Simulation summary

Calculations on a Si atom (bonded to Ti of the surface) of intact adsorbed SiI4 on pristine TiN (100) facet (coverage 0.86 per nm²) with r²SCAN ΔSCF on r²SCAN+rVV10 geometries (remark: not checked against measurements; partly dissociated, with a bond stretched by over 18%; at best metastable, as a reacted form is lower) yield a work-function-corrected Si 2p3/2 binding energy shift vs. Si with 4 bonded I neighbours in SiI4 vapour (Φ of the adsorbate-free surface added) of -6.72 eV, a silicon 2p3/2 chemical shift (initial-state part, relative to silicon bonded to 4 I in SiI4 vapour, after adding the work function of the surface without adsorbates) of -3.73 eV and a final-state (FS) term of the Si 2p3/2 CLS (ref. Si bound to 4 I in SiI4 gas, adsorbate-free surface WF added) of -2.99 eV.